First-principles data

O3PbTe (space group P21/m, no. 11)
functional: DD-r2SCANH with spin-orbit coupling
bandgap difference (lowest direct − fundamental, DD-r2SCANH): 0.30 eV

strontium aluminum oxide SrAl4O7 (space group C2/c, no. 15)
functional: DD-r2SCANH with spin-orbit coupling
bandgap difference (lowest direct − fundamental, DD-r2SCANH): 0.00 eV

magnesium molybdenum sulfide MgMo3S4 (space group P-1, no. 2)
functional: DD-r2SCANH with spin-orbit coupling
bandgap difference (lowest direct − fundamental, DD-r2SCANH): 0.13 eV

ordered Mg0.25Hg0.25Cd0.5Te (space group I-42m, no. 121)
functional: DD-r2SCANH with spin-orbit coupling
bandgap difference (lowest direct − fundamental, DD-r2SCANH): 0.00 eV